Within r2SCAN, VCa₂O₄ (space group Pbam) (remark: doubtful) is found to have a me* of 4.51 mₑ.
Within HSE06, the (010) surface of Hf2NbWC4 (space group C2/m) (6.3 Å film) is found to have a vacuum work function of 3.66 eV.
BaMgLaBiO5 (space group Imm2) was studied in TPSS (remark: doubtful: it includes the strain energy of another functional's geometry), where its ΔEf equals -2.52 eV atom⁻¹.
PbCd₂SrTe₄ (space group P2/m) was studied in HSEsol, where its calculated band gap equals 0.33 eV.
a Zn₂Ni₆N(111) slab (space group Fm3̄m) (8.3 Å film) was studied in r2SCAN+rVV10, where its mean density of states in a window of roughly ±0.2 eV centred on EF equals 0.515 states/eV per atom.
Within r2SCAN, ordered CdS₀.₂Te₀.₈ (space group R3m) is found to have a ΔEf of -0.58 eV atom⁻¹.
Within PET-OMat-S (machine-learned potential), W2Co3 (space group Fdd2) is found to have a ΔEf of 0.09 eV atom⁻¹.
an AlFe₃(100) slab (space group I4/mmm) (6.0 Å film) was studied in EAM (force field), where its surface energy σ equals 1.48 J/m^2.
Within r2SCAN, a neutral Li interstitial in Ge8S3Te5 (space group Cm) (32-atom cell, from the pure elements) (remark: doubtful: it includes the strain energy of another functional's geometry) is found to have a defect formation energy of -0.24 eV.
Within PBEsol, the (110) surface of VCrRuGa (space group F-43m) (4.2 Å film) (remark: doubtful) is found to have a mean nearest-neighbour (NN) spacing of 2.405 Å, a z_max − z_min of the slab's atomic positions of 2.671 Å and a shortest interatomic contact of 2.342 Å.
Within GAM, Zn substituting for As (Zn_As) (site 1 of 3) in Cu₃AuBa₂As₄ (space group C222) (1 in 12) is found to have a mean density of states in a window of roughly ±0.4 eV centred on EF of 0.351 states/eV per atom.
Within HSE06, Ir₅Mg₂B₂Ge (space group P4/mbm) is found to have a mean density of states in a window of roughly ±0.4 eV centred on EF of 0.110 states/eV per atom.